Arsenic at the selenium position in ordered Mg$_{0.5}$Zn$_{0.5}$Se [P$\bar{4}$m2] (ordered compound, μ$_{i}$ set to the pure elements) was studied in rev-vdW-DF2 with HSE06 band edges (remark: not checked against measurements), where its formation energy with Fermi level in mid gap equals 2.24 eV and its most stable charge with Fermi level in mid gap equals -1 e.
Sb on Al's site in GaAl3P4 [P-43m] (an ordered alloy, with the pure elements as reservoirs) was studied in hybrid DFT (HSE06) (remark: not checked against measurements), where its formation energy with Fermi level in mid gap equals 3.08 eV, its most stable charge with Fermi level in mid gap equals 2 e, its formation energy with Fermi level at valence band top (charge +2) equals 0.77 eV, its formation energy with Fermi level at valence band top (charge +1) equals 2.05 eV and its formation energy with Fermi level at valence band top (charge 0) equals 3.75 eV.
Within rev-vdW-DF2 with HSE06 band edges, phosphorus at an interstitial site in ordered AlSb$_{0.75}$As$_{0.25}$ [P$\bar{4}$3m] (ordered compound, μ$_{i}$ set to the pure elements) (remark: a lower state may be missing; not checked against measurements) is found to have a formation energy with Fermi level in mid gap of 2.04 eV and a most stable charge with Fermi level in mid gap of -1 e.
Within hybrid DFT (HSE06), rhodium at the scandium position in cubic O$_{3}$Sc$_{2}$ [Ia$\bar{3}$] (site 8a, first shell 6 × O at 2.12 Å on average, μ$_{i}$ = μ$_{i}$(elemental)) (remark: a hybrid suits this metal reservoir poorly; not checked against measurements) is found to have a formation energy with Fermi level in mid gap of 7.23 eV, a most stable charge with Fermi level in mid gap of 0.00 e, a formation energy with Fermi level at valence band top (charge +4) of 4.75 eV, a formation energy with Fermi level at valence band top (charge +2) of 4.84 eV, a formation energy with Fermi level at valence band top (charge +1) of 5.57 eV and a formation energy with Fermi level at valence band top (charge 0) of 7.23 eV.